DFT results

When RbBa<sub>2</sub>SbS<sub>5</sub> [I4/mcm, tetragonal] is calculated with r²SCAN, the V/N is 30.2 Å³ per atom. When LiAl<sub>2</sub> [I4<sub>1</sub>/amd, tetragonal] is calculated with r²SCAN, the density ρ is 2.10 g/cm^3, the energy relative to competing phases is 37 meV atom⁻¹, the cohesive energy of the solid is 3.01 eV/atom and the DOS at the Fermi level is 0.30 per eV per atom.